DFT results

According to r2SCAN+U, orthorhombic Mo8Ga7CoO32 (Fmm2) has a shear elastic modulus of 106 GPa and an elastic modulus of 274 GPa.
At the r2SCAN+U level, SrW2O6 (C2/m) shows a shear elastic modulus of 40 GPa and an elastic modulus of 105 GPa.
At the r2SCAN+U level, monoclinic NaMn6P7O24 (P21/m) shows a shear elastic modulus of 40 GPa and an elastic modulus of 104 GPa.
According to r2SCAN+rVV10, rhombohedral Zr4InTe8 (R-3m) has a shear elastic modulus of 20 GPa and an elastic modulus of 48 GPa.
At the DFT-r2SCAN level, tetragonal NiNa2H4 (I4/mmm) shows a shear elastic modulus of 35 GPa and an elastic modulus of 82 GPa.
At the DFT-r2SCAN level, Sr11Ag4In9 (Cmmm) shows a shear elastic modulus of 18 GPa and an elastic modulus of 45 GPa.
At the DFT-PBEsol level, Nb3Ni2Si (Fd-3m) shows a shear elastic modulus of 62 GPa and an elastic modulus of 168 GPa.
At the DFT-r2SCAN level, monoclinic Cu5Ni2La5 (C2/m) shows a shear elastic modulus of 14 GPa and an elastic modulus of 38 GPa.
At the r2SCAN+U level, monoclinic CrGaO3 (C2/c) shows a shear elastic modulus of 81 GPa and an elastic modulus of 213 GPa.
At the r2SCAN+U level, triclinic Mn7MgCu8O16 (P-1) shows a shear elastic modulus of 47 GPa and an elastic modulus of 127 GPa.
According to DFT-r2SCAN, Hf5MnZn4 (P4/mmm) has a shear elastic modulus of 64 GPa and an elastic modulus of 165 GPa.
At the DFT-r2SCAN level, MgZrN2 (R-3m) shows a shear elastic modulus of 134 GPa and an elastic modulus of 325 GPa.
At the DFT-r2SCAN level, monoclinic InTbGe2O7 (C2) shows a shear elastic modulus of 44 GPa and an elastic modulus of 120 GPa.
At the DFT-r2SCAN level, rhombohedral Co7Ti6 (R-3m) shows a shear elastic modulus of 66 GPa and an elastic modulus of 174 GPa.
According to DFT-r2SCAN, tetragonal AlTi4Ge7 (I-4m2) has a shear elastic modulus of 88 GPa and an elastic modulus of 212 GPa.
At the DFT-r2SCAN level, orthorhombic AuCs3Si4 (Pmmn) shows a shear elastic modulus of 11 GPa and an elastic modulus of 27 GPa.